compound	symmetry	functional	result
monoclinic C9H11N3O2S	Cc	r2SCAN+rVV10	electron mass (along b) 3.1 m_e; electron mass (at 4° from [101]) 5.4 m_e; electron mass (at 17° from [10−1]) 29 m_e
orthorhombic NbCoNiRh	Pmmm	DFT-r2SCAN	net magnetic moment 0.2 μB per atom
orthorhombic La5CoGa2	Pbam	DFT-r2SCAN	nearest neighbours (La–Co) 2.53 Å; nearest neighbours (La–Ga) 3.15 Å
tetragonal Ca5Ge3H	I4/mcm	DFT-r2SCAN	bulk modulus 46 GPa
cubic V6RhIr	Pm-3	DFT-r2SCAN	mean Bader basin volume (V) 10.7 Å³; mean Bader basin volume (Rh) 20.4 Å³; mean Bader basin volume (Ir) 22.6 Å³
orthorhombic Zr5TiZn6	Cmmm	DFT-r2SCAN	mean Bader charge (Zr) 1.10 e; mean Bader charge (Ti) 1.05 e; mean Bader charge (Zn) -1.09 e
Y2Al	P63/mmc	DFT-r2SCAN	states at the Fermi level 1.05 per eV per atom
orthorhombic ordered Ba1.5Sr1.5Ag2	Amm2	DFT-r2SCAN	electrons per atom (filled shells, Ba 5p) 6.0; band centre from the Fermi level (filled shells, Ba 5p) -14.43 eV; electrons per atom (filled shells, Ag 4d) 9.9; band centre from the Fermi level (filled shells, Ag 4d) -4.94 eV
tetragonal SrLa2Zn3	P4/mmm	DFT-r2SCAN	states at the Fermi level per eV per atom of its element (Sr 4d) 0.71; states at the Fermi level per eV per atom of its element (La 5d) 1.07; states at the Fermi level per eV per atom of its element (La 4f) 0.14; states at the Fermi level per eV per atom of its element (Zn 3d) 0.011
orthorhombic Ba5Te4I	Immm	r2SCAN+rVV10	plasma frequency 2.37 eV; rms Fermi velocity 5.75 ×10⁵ m/s; resistivity times mean free path 51.6 ×10⁻¹⁶ Ω m²; lowest plasma frequency 2.17 eV; highest plasma frequency 2.53 eV; resistivity times mean free path along best axis 45.1 ×10⁻¹⁶ Ω m²
Ti5TaCo6	Immm	DFT-r2SCAN	mean Bader basin volume (Ti) 9.9 Å³; mean Bader basin volume (Ta) 15.1 Å³; mean Bader basin volume (Co) 16.3 Å³
tetragonal CaIn2Ge	P4/mmm	DFT-r2SCAN	electrons per atom (filled shells, Ge 4p) 2.9; band centre from the Fermi level (filled shells, Ge 4p) -2.23 eV
monoclinic MgPaI6	C2/m	r2SCAN+rVV10	volume 41 Å³ per atom
rhombohedral RbBrF6	R-3	DFT-r2SCAN	quadrupole coupling size (Br) 6.35 MHz; highest NQR line (Br) 3.17 MHz; field gradient Vzz (F) 20.2 ×10²¹ V/m²; field gradient's asymmetry (F) 0.06
monoclinic AcIO5	C2/c	DFT-HSE06	computed band gap 3.1 eV
monoclinic SrRh2Bi2	P2_1/m	DFT-r2SCAN	states at Fermi level with spin-orbit coupling 0.60 per eV per atom
Zn6Ga5	C2/m	DFT-r2SCAN	width of hyperbolic range 0.00 eV; mean interband ε2 from 800 to 2500 nm 103
cubic Ti7Al	Fm-3m	DFT-r2SCAN	volume 17 Å³ per atom
monoclinic CuPtCrO6	C2/c	r2SCAN+U	quadrupole coupling size (Cr) 12.4 MHz; highest NQR line (Cr) 6.31 MHz
Rb2LiNbS4	P-1	r2SCAN+rVV10 shifted to the HSE06 gap	onset of direct absorption at 1 per μm 3.40 eV; computed onset above band gap 0.15 eV; onset of direct absorption at 10 per μm 3.51 eV; direct absorption at 589 nm 0.00 per μm; efficiency of an ideal solar cell 0.5 μm thick by direct absorption 1.7 %
RbTlY2S4	P-6m2	r2SCAN+rVV10 shifted to the HSE06 gap	refractive index at long wavelengths 2.35; electronic permittivity 5.50; refractive index at 589 nm 2.48; birefringence at long wavelengths 0.005; birefringence at 589 nm 0.006; Abbe number 14
monoclinic CsK2VF6	P2_1/c	r2SCAN+U	electrons per atom (filled shells, F 2p) 5.7; band centre from the valence band top (filled shells, F 2p) -4.47 eV
tetragonal PuFeC2	P4/nmm	DFT-r2SCAN	interband ε2 (0.5 eV) 40; interband ε2 (0.75 eV) 34; interband ε2 (1 eV) 31; interband ε2 (1.25 eV) 29; interband ε2 (1.5 eV) 23; interband ε2 (2 eV) 22
Sc4NiRh2Pt	R-3m	DFT-r2SCAN	mean Bader charge (Sc) 1.58 e; mean Bader charge (Ni) -1.15 e; mean Bader charge (Rh) -1.65 e; mean Bader charge (Pt) -1.88 e